| compound | symmetry | case | functional | remark | result |
|---|---|---|---|---|---|
| MoO2(acac)2 adsorbed on Mo(110) precovered with 24.0 B per nm² | - | 1.75 nm² cell, acac: acetylacetonate | RPBE//rev-vdW-DF2 | the same calculation in rev-vdW-DF2 missed its lab check on clean surfaces; a ligand has nearly left the adsorbed molecule; an adsorbed state may be short-lived; the search may have missed a lower arrangement of the layer; it binds differently on the clean surface | ΔE_ads relative to the clean surface (positive = weaker adsorption) 1.53 eV |
| gaseous W(NH2)2 | - | name: diamidotungsten | ωB97X-D3(BJ) | a ground state's spin is unsure | Hirshfeld charge of the tungsten atom 0.31 e; Hirshfeld partial charge of each amido group -0.16 e; Hirshfeld N_α − N_β for the W atom 3.79; Hirshfeld spin on each NH2 group 0.11 |
| β-Ga2O3 (C2/m) with Hf on 8.33% of the Ga sites (3.2×10²¹ cm⁻³) | - | periodic array of neutral dopants, site beside 6 O, at the undoped r2SCAN lattice, no spin-orbit coupling | r2SCAN | not checked against measurements | number of conduction electrons per impurity atom 1 |
| wurtzite GaN | P63mc | vacancy of Ga, net spin 3 μB at charge 0 and 2 μB at charge -1 | HSE06 | the spin is unsure; such energies were too low in their lab check | vertical luminescence energy for conduction-band electron capture, initial defect charge 0 1.23 eV; vertical optical ionization energy, electron to the conduction band, initial charge state -1 2.26 eV; vertical photoluminescence energy for hole capture at charge -1 0.95 eV; vertical excitation energy from the VBM to the defect level, initial charge state 0 1.98 eV |
| Si-terminated fluorite NiSi2(111) under a thin melt-quenched SiC layer | - | 44 added atoms per nm², averaged over 2 structures, slab cut so its surface layer lies 0.78 Å above the subsurface (Ni) layer, lateral cell area 151 Å² | r2SCAN | not checked against measurements; a learned potential made the layer | share of surface-reflected electrons that conserve k∥ 0.51; interband reflection probability of electrons 0.40 |
| SiCl2I2 adsorbate on Mo3Si(110), Si-terminated | - | - | detailed balance with unit sticking on r²SCAN+rVV10//rev-vdW-DF2 | the same calculation in rev-vdW-DF2 missed its lab check on binding energies | log10(k_d/s⁻¹) for desorption at 200 °C -3.7; log10(k_d/s⁻¹) for desorption at 300 °C -0.1; log10(k_d/s⁻¹) for desorption at 400 °C 2.5 |
| appearance of H⁺ from gaseous MoHF4 under electron impact (co-products: MoF4 + 2 e⁻) | - | - | CCSD(T)//ωB97X-D3(BJ) | not checked against measurements | thermochemical onset at 0 K 15.42 eV |
| tetragonal rutile SnO2 | - | gallium on the tin site (Ga_{Sn}) | HSE06 | a charge may not be stable; not checked against measurements | ZPL of the conduction-band-to-defect transition (initial charge state 0) 2.16 eV; Franck–Condon relaxation energy on electron trapping by the 0 charge state 1.26 eV; average vibrational quantum for electron capture by a centre of charge 0 52 meV; Huang–Rhys factor S (lower bound, electron capture, q = 0) 24.0; configuration-coordinate crossing-point barrier for electron capture by the 0 charge state 0.16 eV; emission peak energy for radiative electron capture in charge state 0 0.90 eV |
| β-Si3N4 | - | phosphorus on the silicon site paired with carbon on the silicon site (P_{Si}–C_{Si}), most stable geometry for each charge state | HSE06 | the supercell may bias an open shell's anisotropy; its two charges lie on unlike sites or axes; not checked against measurements | CTL (+1/0) referenced to the valence band edge, cell volume changed hydrostatically by -1.5% 3.078 eV; CTL (+1/0) referenced to the valence band edge, cell volume changed hydrostatically by +1.5% 3.060 eV; ε(+1/0) − E_VBM at -2% biaxial (001) strain 2.498 eV; ε(+1/0) − E_VBM for the lowest-energy orientation under [100] uniaxial stress at -1% strain 3.045 eV; ε(+1/0) − E_VBM for the lowest-energy orientation under [100] uniaxial stress at +1% strain 3.205 eV |
| the reaction AlH2(dmap)* → AlH2* + dmap* on Al/Ni-terminated NiAl(110) | - | dmap: 1-dimethylamino-2-propoxide | rev-vdW-DF2 | this method puts whole depositions too far uphill | reaction energy with each species adsorbed separately 0.77 eV |
| nitrogen-on-oxygen substitutional defect in amorphous indium-gallium-zinc oxide (In:Ga:Zn molar ratio of 2:1:2) | - | where the host O had bonds of 1.90 Å to Ga and 2.04 and 2.11 Å to In, Fermi level at the bottom of the conduction band, with respect to 1/2 N2 and 1/2 O2 | HISS | a learned potential made the glass; not checked against measurements, and a related check on crystals missed; a single hole may be bound too weakly; one site in one model | formation energy in charge state 0 4.86 eV |
| reaction NiCp2* → Ni(Cp)* + (Cp)* on Ni-terminated δ-Ni2Si(100) (axes b < a < c) | - | - | optB88-vdW//rev-vdW-DF2 | this method puts whole depositions too far uphill | reaction energy with each species adsorbed separately -2.37 eV |